Task: estimate the r²SCAN+rVV10 result for P63/mmc Sm(0001) on Pm-3m YPt3(111).
Answer: work of separation 3.49 J/m², shortest distance across 2.67 Å and contact potential -1.12 eV

Q: What does r²SCAN+rVV10 give for a PbTe (100)/hexagonal CdSe (11$\bar{2}$0) stack?
A: The work of separation is 0.31 J/m², the shortest distance across is 2.99 Å and the interface dipole is -0.43 eV.

Task: estimate the r²SCAN+rVV10 result for Pnma TiSi(210) on P-62m SrP(10-10) (remark: this method failed a lab check: work of separation).
Answer: work of separation 1.58 J/m²

Task: estimate the r²SCAN+rVV10 result for an Al (111)/AgAlTe$_2$ (110) stack (remark: this method failed a lab check: work of separation).
Answer: work of separation 0.63 J/m²

Q: What does r²SCAN+rVV10 give for P63/mmc C(0001) on Pnma Co2Si(101)?
A: The work of separation is 0.63 J/m², the shortest distance across is 2.02 Å and the contact potential is -0.75 eV.

Task: estimate the r²SCAN+rVV10 result for the Co-terminated CoSi (111) (FeSi structure)/CuAu (101) interface.
Answer: work of separation 2.49 J/m², work of adhesion (at most twice the metal's surface energy) 2.49 J/m², contact angle 39 degrees and spacing 1.60 Å

Task: estimate the r²SCAN+rVV10 result for the Ta-terminated TaB$_2$ (0001) (aluminium diboride structure)/Sr (111) interface (remark: this method failed its lab check).
Answer: work of separation 2.10 J/m², work of adhesion (at most twice the metal's surface energy) 0.86 J/m² and contact angle 0 degrees

Task: estimate the r²SCAN+rVV10 result for Fm-3m Al(100) on Pm-3m NbO(100).
Answer: work of separation 2.95 J/m², shortest distance across 2.71 Å and contact potential 0.99 eV